{"formula": "WCo (112̄0)", "sg": "P6̄m2", "case": "6.7 Å slab", "xc": "r²SCAN", "net moment [μB/atom]": 0.80}
{"formula": "MnFe₂Co₂ (001)", "sg": "Immm", "case": "18.4 Å slab", "xc": "r2SCAN+rVV10", "net moment [μB/atom]": 2.41}
{"formula": "CoAl (010)", "sg": "C2/m", "case": "5.8 Å slab", "xc": "PBE", "net moment [μB/atom]": 0.47}
{"formula": "Fe₂PtPd (110)", "sg": "Pmmm", "case": "6.5 Å slab", "xc": "LDA", "net moment [μB/atom]": 1.70}
{"formula": "Mn4CoIr3Si4", "sg": "Pm", "xc": "LDA", "net moment [μB/atom]": 0.96}
{"formula": "ferrotapiolite (FeTa₂O₆)", "xc": "PBEsol", "net moment [μB/atom]": 0.44}
{"formula": "Mn₃InC", "sg": "Pm3̄m", "xc": "r²SCAN", "net moment [μB/atom]": 1.98}
{"formula": "Mn₂AlSb", "case": "thin film exposing the (100) face, roughly 10 angstroms thick, using the ordered phase's crystallographic axes", "xc": "PBE", "net moment [μB/atom]": 1.30}
{"formula": "B2 AlFe", "xc": "PBE", "net moment [μB/atom]": 0.33}
{"formula": "RuCo2", "case": "(100) film, about 9 Å thick ({10-12} on the underlying hexagonal axes), with Ir for the outermost Co", "xc": "r²SCAN", "net moment [μB/atom]": 1.10}
{"formula": "CoCu (112̄0)", "sg": "P6̄m2", "case": "4.9 Å slab", "xc": "PBEsol", "net moment [μB/atom]": 0.85}
{"formula": "CoFe (010)", "sg": "P2₁/m", "case": "10.0 Å slab", "xc": "PBE", "net moment [μB/atom]": 2.26}
{"formula": "IrCo (001)", "sg": "C2/m", "case": "8.6 Å slab", "xc": "RPBE", "net moment [μB/atom]": 0.97}
{"formula": "Mn2RuGe", "sg": "Ama2", "case": "(100) surface, 6.1 Å film", "xc": "PBEsol", "net moment [μB/atom]": 1.40}
{"formula": "rhombohedral CrCl₃", "case": "2D sheet, 1L nanosheet", "xc": "LAK", "net moment [μB/atom]": 0.75}
{"formula": "Mn2SSe", "sg": "P3m1", "case": "(11-20) surface, 4.0 Å film", "xc": "PBEsol", "remark": "not the ground state", "net moment [μB/atom]": 2.50}
{"formula": "MoCoSi", "case": "thin film exposing the (110) face, ~8 Å thick, indexed on the ordered crystal's axes, outermost Co replaced by Ti", "xc": "PBE", "net moment [μB/atom]": 0.14}
{"formula": "NiCu (112̄0)", "sg": "P6̄m2", "case": "7.4 Å slab", "xc": "PBE", "net moment [μB/atom]": 0.18}
{"formula": "V2CO2", "sg": "I-4m2", "case": "sheet, 3 layers", "xc": "PBE+D3(BJ)", "net moment [μB/atom]": 0.15}
{"formula": "IrCo₂Ni (110)", "sg": "Pmmm", "case": "6.3 Å slab", "xc": "PBE", "remark": "not the ground state", "net moment [μB/atom]": 1.16}
{"formula": "Co", "sg": "Fm3̄m", "xc": "AM05", "net moment [μB/atom]": 1.64, "experiment": "saturation moment per atom 1.7 μB (close-packed cubic)"}
{"formula": "Mn2NbVO7", "sg": "Cm", "xc": "PBEsol", "net moment [μB/atom]": 0.91}
{"formula": "ordered MgFeClI₂.₅Br₀.₅", "case": "2D sheet", "xc": "r²SCAN", "net moment [μB/atom]": 0.67}
{"formula": "PtNi2", "sg": "P2/m", "case": "(001) surface, 18.8 Å film", "xc": "PBEsol", "net moment [μB/atom]": 0.55}
{"formula": "Fe₂B", "sg": "I4/mcm", "xc": "r²SCAN", "net moment [μB/atom]": 1.48, "experiment": "saturation moment per atom 1.27 μB (0 K, absolute saturation)"}
{"formula": "Fe6Co5Ni", "sg": "Cmmm", "xc": "PBEsol", "net moment [μB/atom]": 2.14}
{"formula": "LiCrPBr", "sg": "P3m1", "xc": "HSEsol", "net moment [μB/atom]": 0.75}
{"formula": "Mn₃FeCo₄P₄", "sg": "Pm", "xc": "PBEsol", "net moment [μB/atom]": 0.88}
{"formula": "MnPd₂Li", "sg": "Fm3̄m", "xc": "r²SCAN", "net moment [μB/atom]": 1.15}
{"formula": "FeSbO₄ (110)", "sg": "I4₁md", "case": "4.7 Å slab", "xc": "PBE", "net moment [μB/atom]": 0.82}
{"formula": "FeCo₂Pt", "sg": "C2/m", "xc": "r²SCAN", "net moment [μB/atom]": 1.71}
{"formula": "RbMnTe₂", "sg": "I4̄m2", "xc": "PBEsol", "net moment [μB/atom]": 1.00}